DFT results

[WC] TiNbO₄ [I-4m2]: maximum spin magnetic moment on a single atom = 0.379 Bohr magnetons
[PBE] H₁₂CrN₄Cl₂I [C2/m]: maximum spin magnetic moment on a single atom = 2.784 Bohr magnetons